Computed values

Task: estimate the PET-OMAD-S (machine-learned potential) result for a neutral vacant rhodium site (Va_Rh) in Hf2Ti3Rh (space group R-3m) (24 atoms per supercell, pure elements as reference).
Answer: formation enthalpy 3.21 eV

Task: estimate the SOGGA11 result for a neutral vacant nickel site (Va_Ni) (site 1 of 3) in PtNi5Al6 (space group Pmmm) (24 atoms per supercell, pure elements as reference) (remark: doubtful: it includes the strain energy of another functional's geometry).
Answer: formation enthalpy 0.45 eV

Q: What does WC give for a neutral Ru interstitial in RuNiAl12 (space group Amm2) (28-atom cell, from the pure elements) (remark: doubtful: it includes the strain energy of another functional's geometry)?
A: The formation enthalpy is -0.28 eV.

Task: estimate the HSE result for a neutral germanium-on-palladium antisite (Ge_Pd) (next to 2 Ge and 10 Pd) in Pd8Ge (space group I4/mmm) (Pd-rich limit, 27-atom supercell) (remark: doubtful: it includes the strain energy of another functional's geometry).
Answer: formation enthalpy 0.25 eV